Simulation summary

Task: estimate the the learned potential PET-MAD, at its own relaxed structure and not DFT's result for trigonal AlZnCaGeP (P3m1).
Answer: volume by a learned potential 20.33 Å³ per atom, formation energy by a learned potential -0.661 eV per atom and energy above rivals by a learned potential 16 meV per atom

Task: estimate the PBEsol result for NaIn(OH)4 (P1).
Answer: net moment 0.00 μB/atom

Task: estimate the r²SCAN+rVV10 result for tetragonal indium lead telluride (In10Pb3Te3) (I4/mmm).
Answer: volume 29.3 Å³/atom

Q: What does r²SCAN+rVV10 give for rhombohedral calcium copper arsenide (CaCu4As2) (R-3m)?
A: The volume is 15.6 Å³/atom.

Q: What does r²SCAN+rVV10 give for tetragonal CdCuSbSe4 (I-4)?
A: The density is 5.63 g/cm³, the energy above competing phases is 69 meV/atom and the cohesive energy is 3.02 eV/atom.

Q: What does r²SCAN+rVV10 give for trigonal platinum dibismuthide (PtBi2) (P31m)?
A: The density is 13.05 g/cm³, the energy above competing phases is 51 meV/atom, the cohesive energy is 3.96 eV/atom and the states at Fermi level is 0.30 per eV per atom.
Experimentally, PtBi2 (pyrite, Pa-3) has a density of 13.526 g/cm³ (298 K).

Q: What does PBEsol give for hexagonal Mo3Sb4Te2S6 (P-6m2)?
A: The energy of formation is -0.49 eV/atom.

Q: What does r²SCAN+rVV10 give for monoclinic hafnium chloride (Hf2Cl7) (C2)?
A: The density is 4.09 g/cm³, the energy above competing phases is 24 meV/atom and the cohesive energy is 4.60 eV/atom.

Q: What does r²SCAN+rVV10 give for rhombohedral TlIF6 (R-3)?
A: The calculated band gap is 3.66 eV.

Task: estimate the r2SCAN result for DyCo3B2 (P6/mmm).
Answer: density 9.38 g/cm³, energy above competing phases 20 meV/atom and states at Fermi level 0.32 per eV per atom

Q: What does r2SCAN give for cubic protactinium hydride (PaH2) (Fm-3m)?
A: The energy of formation is -0.30 eV/atom.

Task: estimate the r²SCAN+rVV10 with independent particles and HSE06's gap result for orthorhombic rubidium dibromoiodide (RbIBr2) (Pnma).
Answer: electronic permittivity by independent particles 4.50, Abbe number 7.2, spread of the onset of absorption between polarisations 0.16 eV, limiting solar efficiency of a film 500 nm thick 3.9 % and absorption coefficient at 589 nm 0.00 per μm